At the PBEsol level, Ca3NbO4 (space group Pm-3m) shows an electronic DOS in a window of about ±0.4 eV centered on the Fermi energy of 0.391 states/eV per atom.

At the PBE level, an Y_Hf center in HfNb3C4 (space group No. 166) (1 of 4 replaced) shows an electronic DOS in a window of about ±0.4 eV centered on the Fermi energy of 0.336 states/eV per atom.

At the LDA level, FeNiO2 (space group No. 123) (remark: doubtful) shows an electronic DOS in a window of about ±0.4 eV centered on the Fermi energy of 1.160 states/eV per atom and a DOS spin polarization near EF of -51.78 %.

At the PBE level, a V_Sb^{0} center in A7 Sb (calculated in a cell of 32 atoms) shows an electronic DOS in a window of about ±0.4 eV centered on the Fermi energy of 0.318 states/eV per atom.

According to PBE, a Fe_V center in AlB2-type VB2 (space group No. 191) (1 of 8 replaced) has an electronic DOS in a window of about ±0.4 eV centered on the Fermi energy of 0.435 states/eV per atom, a DOS spin polarization near EF of 4.22 %, a total spin magnetic moment of the cell of 2.625 Bohr magnetons and a largest on-site spin moment of 1.848 Bohr magnetons.

At the PBEsol level, a neutral O interstitial in HfTiTe4 (space group P-3m1) (24-atom cell) shows an electronic DOS in a window of about ±0.4 eV centered on the Fermi energy of 0.366 states/eV per atom.

According to revPBE, LaNi2Ge2 (space group No. 69) (remark: doubtful) has an electronic DOS in a window of about ±0.4 eV centered on the Fermi energy of 0.743 states/eV per atom.

According to AM05, MnNi2Pd3Ge3 (space group Amm2) has an electronic DOS in a window of about ±0.4 eV centered on the Fermi energy of 0.416 states/eV per atom, a DOS spin polarization near EF of -30.24 %, a largest on-site spin moment of 3.524 Bohr magnetons and a formation energy referenced to the P-62m phases of MnPdGe and NiPdGe of 18.97 meV atom⁻¹.

At the PBE level, Ni substituting for Co in V3Co (space group Pm-3n) (1 in 8) shows an electronic DOS in a window of about ±0.4 eV centered on the Fermi energy of 1.060 states/eV per atom.

According to PBE, an Y_Zr center in C15b ZrNi5 (1 of 4 replaced) (remark: doubtful) has an electronic DOS in a window of about ±0.4 eV centered on the Fermi energy of 1.204 states/eV per atom, a DOS spin polarization near EF of -23.71 % and a total spin magnetic moment of the cell of 3.005 Bohr magnetons.

At the PBE level, an O_N center (site 5 of 5) in Ga4Al2N5P (space group No. 156) (O doping level: 20%) shows an electronic DOS in a window of about ±0.4 eV centered on the Fermi energy of 0.166 states/eV per atom.

According to PBE, CaAg (space group No. 123) has an electronic DOS in a window of about ±0.4 eV centered on the Fermi energy of 0.685 states/eV per atom, a Drude ħω_p (rms average over x, y and z) of 6.320 eV, an intraband plasma energy for polarisation parallel to the basal plane of 6.325 eV, a free-carrier plasma energy in the c direction of 6.309 eV, a ρ0λ averaged over transport directions of 9.405 10⁻¹⁶ Ω m² and a (ρλ)_ab of 9.400 10⁻¹⁶ Ω m².

According to r2SCAN, a Sb_Te center (site 1 of 8) in ordered W0.25Mo0.75Te2 (space group No. 6) (1 of 16 replaced) has an electronic DOS in a window of about ±0.4 eV centered on the Fermi energy of 0.301 states/eV per atom.

At the PW91 level, B1 VC shows an electronic DOS in a window of about ±0.4 eV centered on the Fermi energy of 0.573 states/eV per atom.

At the optB88-vdW level, a V_Pd^{0} center in Heusler LiPd2Ge (space group No. 225) (calculated in a cell of 32 atoms) shows an electronic DOS in a window of about ±0.4 eV centered on the Fermi energy of 0.388 states/eV per atom.

According to r2SCAN, Co3NiAl4 (space group Im-3m) has an electronic DOS in a window of about ±0.4 eV centered on the Fermi energy of 0.363 states/eV per atom, a DOS spin polarization near EF of 31.26 % and a largest on-site spin moment of 0.716 Bohr magnetons.

At the PBEsol level, an Al_In^{0} center in Zr4InAlN2 (space group No. 187) (32-atom simulation cell, -2% equibiaxial strain parallel to (0001)) shows an electronic DOS in a window of about ±0.4 eV centered on the Fermi energy of 0.376 states/eV per atom.

According to PBE, TiNb3Li4 (space group No. 229) has an electronic DOS in a window of about ±0.4 eV centered on the Fermi energy of 0.647 states/eV per atom.

At the PBE level, Se substituting for O in La6In2CO (space group P4/mmm) (1 in 4) shows an electronic DOS in a window of about ±0.4 eV centered on the Fermi energy of 0.681 states/eV per atom.

According to PBE, a Nb_Hf center in a sheet of HfSeTe (Nb doping level: 25%) has an electronic DOS in a window of about ±0.4 eV centered on the Fermi energy of 0.360 states/eV per atom.

According to PBE, Ge11Si4C (space group No. 6) has an electronic DOS in a window of about ±0.4 eV centered on the Fermi energy of 0.083 states/eV per atom.

According to r2SCAN, cubic Laves phase HfNi2 has an electronic DOS in a window of about ±0.4 eV centered on the Fermi energy of 0.676 states/eV per atom.

At the AM05 level, Pd substituting for Pt in Pt (space group Fm-3m) (1 in 27) shows an electronic DOS in a window of about ±0.4 eV centered on the Fermi energy of 1.558 states/eV per atom.

At the rev-vdW-DF2 level, Ta4Nb4CP7 (space group No. 44) (remark: doubtful) shows an electronic DOS in a window of about ±0.4 eV centered on the Fermi energy of 0.358 states/eV per atom.

According to r2SCAN, Si2CGe (space group No. 186) has an electronic DOS in a window of about ±0.4 eV centered on the Fermi energy of 0.166 states/eV per atom.

At the vdW-DF-C09 level, NbSiC2 (space group No. 186) shows an electronic DOS in a window of about ±0.4 eV centered on the Fermi energy of 0.394 states/eV per atom.

At the PBE level, the (11-20) surface of NiAs-type ZrTe (space group P63/mmc) (7.5 Å film) shows an electronic DOS in a window of about ±0.4 eV centered on the Fermi energy of 0.693 states/eV per atom.

At the PBE+D3(BJ) level, a neutral Ta vacancy (next to 4 S and 3 Se) in PdTa2S3Se3 (space group Cm) (27-atom cell) shows an electronic DOS in a window of about ±0.4 eV centered on the Fermi energy of 0.242 states/eV per atom.

At the r2SCAN level, an In_Al center in CoCuAl (space group No. 216) (1 of 8 replaced) (remark: doubtful: the cells may be in different spin or electronic states, so their differences needn't come from the stated change) shows an electronic DOS in a window of about ±0.4 eV centered on the Fermi energy of 0.542 states/eV per atom, a DOS spin polarization near EF of -27.70 %, a total spin magnetic moment of the cell of 13.71 Bohr magnetons and a largest on-site spin moment of 1.826 Bohr magnetons.

At the r2SCAN level, a N_O center (2-fold site) in PbSrNb2O6 (space group No. 65) (1 of 18 replaced) shows an electronic DOS in a window of about ±0.4 eV centered on the Fermi energy of 0.253 states/eV per atom.

At the LDA+SOC level, a Sn_In center (site 1 of 6) in In6N5P (space group No. 156) (Sn doping level: 16.7%) (remark: doubtful) shows an electronic DOS in a window of about ±0.4 eV centered on the Fermi energy of 0.186 states/eV per atom.

According to LDA, Mo2CoPtSi8 (space group No. 10) has an electronic DOS in a window of about ±0.4 eV centered on the Fermi energy of 0.341 states/eV per atom.